When a neutral missing magnesium atom in tetragonal MgZnO$_2$ [P$\bar{4}$m2] (32-atom cell, from the pure elements) is calculated with MACE-MPA-0 (machine-learned potential), the formation enthalpy is 6.81 eV.
We ran MS2 on rocksalt scandium monobismuthide(001) surface [Fm$\bar{3}$m] (14.9 Å film) and found that its calculated band-gap energy is 0.00 eV.
We ran PBEsol on a neutral Si vacancy in V2HfSi [Fm-3m] (32-atom cell) (remark: doubtful) and found that its mean radial displacement of the defect's first coordination shell (positive outward) is -0.191 Å and its largest atomic shift in the host crystal is 0.191 Å.
When rhombohedral TaCu(11$\bar{2}$0) surface [R$\bar{3}$m] (8.4 Å film) is calculated with PBE, the density of states N(E) averaged over approximately E$_F$ ± 0.2 eV is 0.906 states/eV per atom.